First-principles data

tetragonal K₂NaAsBr₂Cl₄ (I4/mmm, #139) / MS-B86bl / me* 0.60 m₀
TlMgRhI6 (P312) / DFT-r2SCAN / me* 0.84 m₀